crystal  space group  system  theory  remark  result
Mg2Co3Ni3C2  P-4m2  +3% biaxial strain in the (001) plane, other dimensions held  MACE-MPA-0 (machine-learned potential)  -  ΔE vs. the undeformed cell 22.03 meV/atom; avg. in-plane stress (+ = tension) 10.02 GPa
Zn3S2Se  P3m1  -  PBE+D3  without LO-TO splitting  highest Γ-point phonon frequency 339 cm-1
AlH3  R-3c  -0.8% biaxial strain in the (0001) plane  LDA  -  effective mass of electrons 0.31 m_0
CoGdNi₄  Cmmm, #65  uniaxial strain ∥ [100]: +1.5%, transverse dimensions constant  PBEsol  -  average nearest-neighbor distance 2.454 Å; shortest bond length from Gd to its first coordination sphere 2.799 Å; maximum first-shell Gd–neighbour separation r_max 3.155 Å
BaHf₂O₆Pb  P4/mmm, #123  -  PBEsol  -  E_form -2.98 eV per atom
Cu12Sn3Sb  Pmm2  -  r2SCAN  -  E_form 0.04 eV per atom
Ru3Co6Cu5  P3m1  +0.5% uniaxial strain along [0001]  PBEsol  -  avg. transverse strain εT -0.115 %
BeCd₂MgTe₄  Cm, #8  -  LDA  -  calculated direct band gap 1.075 eV